We ran PBEsol on ZnCu₂Sc₃ (No. 123) (uniaxial strain ε = -0.5% along [110]) (remark: without LO-TO splitting) and found that its highest-frequency Γ mode without LO–TO splitting is 237 1/cm.
We ran AM05 on Pd₂CoAgAs₂ (No. 115) and found that its net spin moment is 0.20 μB/atom.
When CuZrTi₄ (No. 123) is calculated with vdW-DF2, the cell volume per atom is 18.2 A^3/atom.
When AlYPAs (No. 9) is calculated with rev-vdW-DF2, the cell volume per atom is 22.2 A^3/atom.